crystal; space group; system; functional; remark; ionization potential (IP) [eV]
SrNbNO2; I4cm; (100) surface, 8.3 Å film; DFT (PBEsol); -; 4.9
monoclinic ScNbO₄ (scandium orthoniobate); C2/c; (110)-oriented surface, thickness t = 9.0 Å; r2SCAN+D3(BJ); -; 6.3
orthorhombic Ba₅SSe₄(100) surface; Immm; thickness t = 9.2 Å; hybrid DFT (HSE06); -; 4.5
In5AsSb4; Imm2; (010) surface, 11.4 Å film; HISS; -; 5.1
Sr2Zn3O5; Immm; (010) surface, 6.3 Å film; DFT (r2SCAN); -; 4.5
In₂Po₅; -; two-dimensional structure; hybrid DFT (HSE06); -; 4.9
orthorhombic InAl₂NP₂(100) surface; Imm2; thickness t = 5.6 Å; HSE12s; -; 5.9
double perovskite Ba₂CdTeO₆(110) surface; -; thickness t = 8.8 Å; HISS+SOC; -; 7.3
cubic SrCaSi(110) surface; F4̄3m; thickness t = 10.4 Å; DFT (r2SCAN); -; 3.1
Ba2AuP; R3m; (11-20) surface, 4.6 Å film; BEEF-vdW; -; 3.3
Cs2NbSeCl5; I4mm; (100) surface, 14.6 Å film; hybrid DFT (HSE06); -; 7.0
orthorhombic InGaSb₂(100) surface; Pmn2₁; thickness t = 11.1 Å; DFT (r2SCAN); -; 4.7
CdO (cadmium monoxide); -; (101) thin film, ~10 Å thick, outermost Cd replaced by Zn; DFT (r2SCAN); -; 5.9
MgSn2Sb2; Cmc21; (010) surface, 8.6 Å film; HSE03; doubtful: this k-mesh is coarse for a metal; 4.5
SnGeBi₄Te₈; -; two-dimensional structure; DFT (r2SCAN); -; 5.1
Mg2Sc2MnS6; -; (110) film, about 10 Å thick (on the ordered crystal's own axes); DFT (PBEsol); -; 4.8
4H-PbI2; P63mc; sheet, 2 layers; rev-vdW-DF2; -; 6.4
As₂Se₃ (diarsenic triselenide); -; two-dimensional structure; PBEsol+D3(BJ); -; 5.1
trigonal Cs₂Y₂S₃Te(112̄0) surface; P3m1; thickness t = 6.2 Å; r2SCAN+D3(BJ); -; 3.8
monoclinic Be₂ZnSe₃(010) surface; Cc; thickness t = 5.6 Å; DFT (r2SCAN); -; 6.2
monoclinic AgBi₂Se₃Cl(010) surface; P2₁/m; thickness t = 10.2 Å; hybrid DFT (HSE06); -; 5.6
TiS2I2; P-1; sheet, 2 layers; HLE17; -; 7.3
monoclinic Hf₃TiS₄Se₄; Cm; two-dimensional structure, 2-layer stack; r2SCAN+rVV10; -; 6.0
monoclinic ScInZnSe₃(001) surface; P2₁/m; thickness t = 9.7 Å; N12; -; 4.9